DFT results

DFT-r2SCAN predicts that a Sb substitutional on Ge (SbGe) (5-fold site) in Cu$_3$Na$_2$Ge$_4$O$_{12}$ (P-1) (1/8 substitution) (remark: not the ground state; doubtful: the cells may differ in a second way, such as a distortion that only some of them made, so their differences needn't come from the stated change) has a lattice constant a of 5.490 Å, a lattice constant b of 6.421 Å, a lattice constant c of 7.683 Å, a mean distance from the doped site to its 5 nearest neighbours of 1.956 Å and a change in volume per atom of 2.069 %.
DFT-r2SCAN predicts that a Ba substitutional on Sr (BaSr) in ordered Sr$_{0.125}$Ca$_{0.875}$ (Fm-3m) (1/4 substitution) has a lattice constant a of 11.29 Å, a mean distance from the doped site to its 12 nearest neighbours of 4.026 Å and a change in volume per atom of 0.511 %.
DFT-r2SCAN predicts that Cd substituting for Bi in BiGaO3 (Pcca) (1 in 8) has a lattice constant a of 5.410 Å, a lattice constant b of 5.136 Å, a lattice constant c of 9.894 Å, a mean distance from the doped site to its 4 nearest neighbours of 2.280 Å and a change in volume per atom of -1.253 %.
DFT-r2SCAN gives a Pt substitutional on Ti (PtTi) in anatase titanium dioxide (I4$_1$/amd) (1/10 substitution) a lattice constant a of 3.805 Å, a lattice constant c of 9.527 Å, a mean distance from the doped site to its 6 nearest neighbours of 1.990 Å and a change in volume per atom of 0.846 %.
DFT-HSE06 gives CsLiCu2Br4 (I222) a lattice constant a of 6.745 Å, a lattice constant b of 8.661 Å, a lattice constant c of 9.327 Å, a density of 3.575 g/cm³, a mean distance to the nearest neighbour of 2.495 Å and a shortest distance between two atoms of 2.272 Å.
DFT-r2SCAN gives a P substitutional on S (PS) (site 5 of 5) in Cd$_6$S$_5$Se (P1) (1/10 substitution) a lattice constant a of 4.176 Å, a lattice constant b of 6.813 Å, a lattice constant c of 11.18 Å, a mean distance from the doped site to its 4 nearest neighbours of 2.529 Å and a change in volume per atom of 0.132 %.
DFT-r2SCAN predicts that PtRhGe (F-43m) has a lattice constant a of 5.754 Å, a density of 12.93 g/cm³, a mean distance to the nearest neighbour of 2.491 Å and a mean distance from Pt to its 4 nearest neighbours of 2.491 Å.
DFT-r2SCAN gives AgAu$_4$Pt (Cmc2$_1$) a lattice constant a of 2.877 Å, a lattice constant b of 14.87 Å, a lattice constant c of 9.572 Å, a density of 17.70 g/cm³, a mean distance to the nearest neighbour of 2.843 Å and a shortest distance between two atoms of 2.834 Å.